amorphous Al2O3 with 7.2 OH per nm², reaction [C8H11O2Si]* + Mo(CO)6 → [C8H11O2Si]Mo(CO)5* + CO at a full inhibitor layer of trimethoxy(phenyl)silane (bound by SiPh(OMe)3 + H* → SiC8H11O2* + CH4O; 1.8 per nm²), less one molecule per cell,, 1.11 nm² cell, gas at 10 Pa; transition-state theory on optB88-vdW//r2SCAN+rVV10 (remark: not checked against measurements; one patch of a glass that a learned potential made; the slab has a lower form; with estimated vibrations); log10(r_net / s⁻¹) per site at 150 °C, competing reactions neglected: -6.9; log10(r_net / s⁻¹) per site at 250 °C, competing reactions neglected: -5.7; log10(r_net / s⁻¹) per site at 350 °C, competing reactions neglected: -4.8
non-crystalline HfO₂ with 6.7 surface OH groups per square nanometer, reaction [C5H7O2]* + Hf(MeCp)2Me2 → Me* + [C5H7O2]Hf(MeCp)2Me* (Hf(MeCp)2Me2 = dimethylbis(methylcyclopentadienyl)hafnium) at a full inhibitor layer of acetylacetone (enol) (bound by Hacac + OH* → C5H7O2* + H2O; 3.3 per nm²), less one molecule per cell,, 1.19 nm² slab cell, gas phase at 10 Pa; transition-state theory on optB88-vdW//r2SCAN+rVV10 (remark: not checked against measurements; an unconfirmed saddle; one patch of a glass that a learned potential made; the product can fall back, so it assumes a further step that takes 1 s; with estimated vibrations); log10(r_net / s⁻¹) per site at 150 °C, competing reactions neglected: -19.0; log10(r_net / s⁻¹) per site at 250 °C, competing reactions neglected: -18.5; log10(r_net / s⁻¹) per site at 350 °C, competing reactions neglected: -18.1
α-cristobalite SiO₂(101) surface with 4.9 NH₂ groups per nm², reaction N-H* + Hf(MeCp)2Me(OMe) → N-Hf(MeCp)2(OMe)* + CH4 (Hf(MeCp)2Me(OMe) = methoxo(methyl)bis(methylcyclopentadienyl)hafnium), 1.63 nm² slab cell, gas phase at 10 Pa; transition-state theory on ωB97M-V//r2SCAN+rVV10 (remark: r2SCAN+rVV10 missed its lab check on sticking probabilities; the slab has a lower form; the surface is metastable, as it has a lower form; with estimated vibrations); log10(r_net / s⁻¹) per site at 150 °C, competing reactions neglected: -9.7; log10(r_net / s⁻¹) per site at 250 °C, competing reactions neglected: -8.7; log10(r_net / s⁻¹) per site at 350 °C, competing reactions neglected: -8.0; log10(r_net / s⁻¹) per site at 450 °C, competing reactions neglected: -7.5
bare TiN(100) surface, reaction MoCl5 → MoCl4* + Cl* at a full inhibitor layer of benzoic acid (bound by PhCOOH → C7H5O2* + ½ H2; 5.6 per nm²), less one molecule per cell,, 1.78 nm² slab cell, gas phase at 10 Pa; transition-state theory on rev-vdW-DF2//r2SCAN+rVV10 (remark: not checked against measurements; each molecule is taken to wait as the bound ion; from a constrained structure, not a true saddle; the adsorbed precursor is ionized, so this holds only at about one per cell; the top may be a constrained point on the way into the layer; with estimated vibrations); log10(r_net / s⁻¹) per site at 250 °C, competing reactions neglected: -21.4; log10(r_net / s⁻¹) per site at 400 °C, competing reactions neglected: -16.1; log10(r_net / s⁻¹) per site at 550 °C, competing reactions neglected: -13.5
bare Mo(110) surface, reaction Ta(NtBu)(NMe2)3 → C10H26N4Ta* + H* (by C-H scission; Ta(NtBu)(NMe2)3 = (tert-butylimido)tris(dimethylamido)tantalum) at a full inhibitor layer of (dimethylamino)trimethylsilane (bound by SiMe3(NMe2) → SiC5H14N* + ½ H2; 2.0 per nm²), 1.54 nm² slab cell, gas phase at 10 Pa; transition-state theory on r2SCAN+rVV10 (remark: not checked against measurements; a product has no bond to the surface, and might desorb; assumes that the H is carried off; with estimated vibrations); log10(r_net / s⁻¹) per site at 150 °C, competing reactions neglected: -11.9; log10(r_net / s⁻¹) per site at 250 °C, competing reactions neglected: -10.9; log10(r_net / s⁻¹) per site at 350 °C, competing reactions neglected: -10.1
bare W(110) surface, reaction WOCl4 → WOCl3* + Cl* at a full inhibitor layer of aniline (bound by aniline → C6H6N* + ½ H2; 2.7 per nm²), less one molecule per cell,, 1.48 nm² slab cell, gas phase at 10 Pa; transition-state theory on r2SCAN+rVV10 (remark: not checked against measurements; an unconfirmed saddle; the product can fall back, so it assumes a further step that takes 1 s; with estimated vibrations); log10(r_net / s⁻¹) per site at 250 °C, competing reactions neglected: 1.1; log10(r_net / s⁻¹) per site at 400 °C, competing reactions neglected: 0.9; log10(r_net / s⁻¹) per site at 550 °C, competing reactions neglected: 0.7
bare Cu(111), reaction TiBr4 → TiBr3* + Br* at a full inhibitor layer of butanethiol (bound by BuSH → C4H9S* + ½ H2; 6.1 per nm²), 1.48 nm² cell, gas at 10 Pa; transition-state theory on r2SCAN+rVV10 (remark: not checked against measurements; a product has no bond to the surface, and might desorb; an inhibitor lifts off the surface, over an unknown barrier; from a constrained structure, not a true saddle; includes a rearrangement of the surface; the inhibitors move aside, over an unknown barrier; the top may be a constrained point on the way into the layer; with estimated vibrations); log10(r_net / s⁻¹) per site at 250 °C, competing reactions neglected: -15.3; log10(r_net / s⁻¹) per site at 400 °C, competing reactions neglected: -12.1; log10(r_net / s⁻¹) per site at 550 °C, competing reactions neglected: -10.2
bare Ru(0001) surface, reaction [C9H15N2]* + Ru(EtCp)2 → EtCp* + [C9H15N2]Ru(EtCp)* (Ru(EtCp)2 = bis(ethylcyclopentadienyl)ruthenium) at a full inhibitor layer of 1,3-diisopropylimidazol-2-ylidene (bound by IiPr → C9H15N2* + ½ H2; 1.9 per nm²), 1.57 nm² slab cell, gas phase at 10 Pa; transition-state theory on rev-vdW-DF2//r2SCAN+rVV10 (remark: not checked against measurements; from a constrained structure, not a true saddle; the final products' energy is unknown; with estimated vibrations); log10(r_net / s⁻¹) per site at 150 °C, competing reactions neglected: -67.4; log10(r_net / s⁻¹) per site at 250 °C, competing reactions neglected: -54.8; log10(r_net / s⁻¹) per site at 350 °C, competing reactions neglected: -46.3